First-principles data

| compound | symmetry | theory | density [g cm⁻³] | ΔE vs. competing phases [meV atom⁻¹] | cohesive energy Ec [eV atom⁻¹] | Fermi-level density of states [per eV per atom] |
|---|---|---|---|---|---|---|
| CuCoAuSe3 | C2/m | r2SCAN+rVV10 | 7.69 | 113 | 3.66 | 0.28 |